Simulation summary

## beta-SiC, Mg_Si, q = -2, n_def = 1 × 10²⁰ cm⁻³, no scattering by free carriers
HSE06 (partly with r2SCAN force constants) + T-matrix and Boltzmann transport results
remark: the same calculation in r2SCAN missed its lab check on dopants that give free carriers; the defect's scattering is probably a little low
average rate of phonon scattering by defects at 2 THz: 0.068 ns⁻¹
average rate of phonon scattering by defects at 3 THz: 0.33 ns⁻¹
average rate of phonon scattering by defects at 4 THz: 1.2 ns⁻¹
average rate of phonon scattering by defects at 6 THz: 13 ns⁻¹
average rate of phonon scattering by defects at 8 THz: 98 ns⁻¹
average rate of phonon scattering by defects at 12 THz: 55 ns⁻¹